Calculated properties

With DFT (LDA), we obtain for CuAg₂InTiSe₄ (space group P4̄2m) (remark: doubtful: the cell and its end members may not have kept one structure) an energy of mixing from Ag3InTiSe4 and Cu3InTiSe4 in the P-43m structure of -21.74 meV/atom. Calculations on Cu2AgInTiSe4 (space group P-42m) with M06-SX (remark: doubtful: it includes the strain energy of another functional's geometry) yield an energy of mixing from Ag3InTiSe4 and Cu3InTiSe4 in the P-43m structure of -22.08 meV/atom.